When the Si vacancy near the interface of an Al2O3 layer on 4H-SiC(0001) (5.9 Å into the 4H-SiC from interface 1, the Si face, (0001), of 4H-SiC against Al2O3, at a site bonded to 4 C) is calculated with hybrid DFT (HSE06) (remark: one site in one model; this method missed its lab check), the transition level above valence band of amorphous Al2O3 (-2/-3) is 4.20 eV and the transition level below conduction band of amorphous Al2O3 (-2/-3) is 1.24 eV.